Calculated properties

| Formula | Space group | System | Functional | Remark | Result |
|---|---|---|---|---|---|
| amorphous In-Zn mixed oxide with a molar In-to-Zn ratio of 1:2 | - | In atom (bonded to 6 O; to 5 O without the defect; 2.52 Å from the defect) at interstitial H (charge -1; as a hydroxyl; nearest metals Zn at 2.2 Å, In at 2.5 Å, Zn at 2.5 Å, Zn at 2.6 Å and Zn at 2.7 Å) | r²SCAN | such values missed their lab check, which had only other elements; a learned potential made the glass; it may ionize in a larger cell; metals trap two of the electrons, and in HSE06 such forms are almost never as stable as charge +1; includes a lasting rearrangement of the glass | QCC C_Q for In-115 -152 MHz; asymmetry parameter η of the electric field gradient tensor 0.75 |
| 4H-silicon carbide | - | osmium substituting for silicon (Os_Si), 4H polytype, charge +2, spin 1, on the quasi-cubic site of Si, about C3v symmetry, nucleus: C with 4 Si at 1.87 to 1.90 Å, 3.64 Å from the atom with the most spin, mean of 6 alike | r2SCAN on HSE06 geometries | in a test radical the isotropic part was over 25% off the all-electron value | isotropic ¹³C hyperfine coupling constant 1.38 MHz; axial component b of the carbon-13 hyperfine tensor (A∥ = a + 2b) 0.55 MHz |
| hafnium dioxide | No. 29 | scandium substituting for hafnium next to silicon substituting for hafnium (Sc_Hf–Si_Hf), charge -1, C1 symmetry, local vibrational mode: the 2nd highest of 2, mainly a stretch of O-Si | r²SCAN | its lab check passed, but had no case like this; the structure may be metastable in r2SCAN; may lie within the host's longitudinal optical band | Δω_harm (²⁸Si→³⁰Si at defect Si) -3.6 cm⁻¹; harmonic wavenumber shift Δν for ¹⁸O-for-¹⁶O substitution at one oxygen atom 1.67 Å from the defect's silicon -26.7 cm⁻¹ |
| alpha-aluminium oxide | No. 167 | yttrium substituting for aluminum next to hydrogen in an interstitial position (Y_Al–H_i), charge 0, spin 1/2, about C1 symmetry, nucleus: Al with 6 O at 1.87 to 1.97 Å and 1 H at 1.91 Å, 1.91 Å from the atom with the most spin | HSE | this charge is never the stable one; the sign means little, as η is near 1 | ²⁷Al quadrupolar coupling constant -1.73 MHz; ηQ 0.99 |
| clean β-Ga2O3(010) surface | - | band of the antisymmetric deformation of CH3 bonded to Si (mixed with the umbrella of CH3 bonded to N; 6 modes per cell) at the reacting site after the step SiMe3(NMe2) → SiMe3* + NMe2*, lateral cell size 1.4 nm² | GGA-PBEsol | not checked against measurements; the product may have lower forms; rough, from few k-points | per-cell infrared absorption intensity summed over x and y in the surface plane 26 km/mol |
| bare Si0.5Ge0.5(001)-2×1 | - | band of the antisymmetric B-H stretch of BH2 bonded to Si (one mode per cell) at the reacting site after the step BH3(g) → BH2* + H* (at the two atoms of one dimer (bare Si and bare Si)), lateral cell size 2.5 nm² | r2SCAN+rVV10 | the product may have lower forms | ν̃_harm 2651 cm⁻¹; ν_anh (Morse estimate) 2550 cm⁻¹; harmonic freq. (deuterated, H → D) 1983 cm⁻¹ |
| Ir(100) surface reaction cyclo[CH(O)CHCH2CH2CHCH]* → 1,3-cyclohexadiene* + O* | - | chd: 1,3-cyclohexadiene | optB88-vdW//rev-vdW-DF2 | not checked against measurements | surface reaction energy ΔE, each adsorbate in its own cell -0.42 eV |
| intermediate in the aqueous cleavage of the Si-N bond of Si(OPO(OH)2)(OH)2-NHSiH3 (a cluster model of nitride in phosphoric acid) by HF with HCl | - | 3 further explicit waters, etchant at 1 mol/L, its parts already together, associative path; at this point: adduct | B3LYP-D4/C-PCM | - | Si(central)–N(leaving) bond length 1.958 angstrom; new Si–F bond length 1.689 angstrom; entering group–reaction centre–leaving group bond angle 179 degrees |
| the reaction CH3C(C)C(C)CH2* → CH2C(C)C(C)CH2* + H* on Al/Ru-terminated RuAl(110) | - | - | RPBE//rev-vdW-DF2 | - | forward activation barrier from the adsorbed reactant 0.83 eV |
| a Si vacancy near the interface of SiO2 on Si0.5Ge0.5(001) strained to Si | - | 4.9 Å into the Si0.5Ge0.5 from interface 1, at a site bonded to 2 Ge + 2 Si | r²SCAN | one site in one model; a nearby site is lower; a lower state of another sort isn't counted; the same calculation in HSE06 missed its lab check | thermodynamic charge-state transition energy (-1/-2) from the valence band top of Si0.5Ge0.5 0.27 eV |
| H-terminated Si(110) (one H per surface Si atom) | - | etch step F2(g) → F (on a further H) + F (on a further Si), with the surface's Si-H parted, which frees HF (the first reaction of F2 near the Si-H end group's bond of (*Si)(*SiH)2SiH), periodic slab with a lateral area of 1.25 nm² | r2SCAN+rVV10 | - | ΔZPE of reaction, from isolated reactants to product 0.06 eV |
| hafnon (hafnium orthosilicate) | - | boron substituting for silicon next to nitrogen substituting for oxygen (B_Si–N_O), charge state +3, total spin 1/2, approximate point group C1 | r2SCAN on HSE06 geometries | - | summed spin population Σρ(B) 0.00 electrons; summed spin population Σρ(Hf) 0.03 electrons; summed spin population Σρ(N) 0.70 electrons; summed spin population Σρ(O) 0.27 electrons; summed spin population Σρ(Si) 0.00 electrons |